Relaxed structures from a DFT study of the aqueous cleavage of the Hf-O bond of Hf(OH)3-OHf(OH)3 (a cluster model of HfO2) by H2SO4; 3 further explicit waters, its parts already together

They can include metastable forms and fragments. Learned potentials proposed many of the starting structures.

An intermediate (14 H, 2 Hf, 14 O and 1 S atoms, singlet), relaxed in B3LYP-D4 in a continuum of water:
31
pbc="F F F"
O -0.463 2.378 1.621
Hf 1.911 -0.652 0.513
O 2.409 -1.271 2.337
O 1.253 -0.508 -1.675
O -0.19 -0.349 0.925
Hf -1.724 1.041 0.247
O -2.911 2.246 -0.845
O -2.938 1.091 1.85
O -0.067 2.106 -0.916
O -3.323 -1.624 -2.316
S -2.274 -1.394 -1.342
O -2.844 -0.869 -0.03
O -1.401 -0.206 -1.727
O -1.444 -2.578 -1.11
O 1.077 -2.735 0.015
O 3.707 -0.948 -0.327
O 1.918 1.412 0.688
H -0.65 2.257 2.565
H 3.082 -1.894 2.639
H -0.007 1.884 -1.858
H -2.724 2.529 -1.75
H -2.964 1.823 2.482
H 0.27 -0.449 -1.807
H 0.168 -2.706 -0.381
H 1.585 -1.179 -2.29
H -0.584 -1.126 1.351
H 0.501 2.159 1.499
H 1.035 -3.367 0.751
H 4.006 -0.889 -1.243
H 2.754 1.9 0.65
H 0.828 1.922 -0.512

An intermediate (14 H, 2 Hf, 14 O and 1 S atoms, singlet), relaxed in B3LYP-D4 in a continuum of water:
31
pbc="F F F"
O 0.976 -2.6 -0.597
Hf 1.98 -0.982 -0.055
O 2.314 -1.32 1.923
O 1.27 -0.089 -2.023
O -0.436 -0.422 0.798
Hf -1.984 1.125 -0.088
O -3.267 2.351 -0.95
O -2.698 1.256 1.764
O -0.285 2.261 -0.126
O -3.286 -1.097 -3.03
S -2.332 -1.121 -1.94
O -3 -0.798 -0.608
O -1.378 0.082 -2.02
O -1.573 -2.362 -1.852
O 0.394 0.06 3.195
O 3.81 -1.239 -0.736
O 1.985 1.207 0.341
H 0.093 -2.606 -1.017
H 3.197 -1.42 2.306
H -0.273 3.132 -0.549
H -3.385 2.653 -1.86
H -2.374 0.812 2.56
H 1.614 0.781 -2.279
H 0.648 0.984 3.339
H 0.28 -0.038 -2.113
H -0.84 -1.303 0.887
H -0.214 -0.148 1.757
H 1.226 -0.409 2.916
H 4.167 -1.918 -1.327
H 2.271 1.471 1.231
H 1.097 1.694 0.153

A reactant or product on its own (4 H, 1 Hf, 7 O and 1 S atoms, singlet), relaxed in B3LYP-D4 in a continuum of water:
13
pbc="F F F"
O -1.429 2.225 -1.295
S -0.093 2.092 -0.773
O 0.873 3.065 -1.199
O -0.142 2.187 0.8
O 0.422 0.681 -1.037
Hf 0.235 -1.185 -0.098
O -0.941 -2.454 -1.012
O -0.67 -0.31 1.447
O 1.953 -1.976 0.398
H -0.456 1.309 1.202
H -0.761 -3.362 -1.296
H -1.565 -0.52 1.757
H 2.574 -1.751 1.106
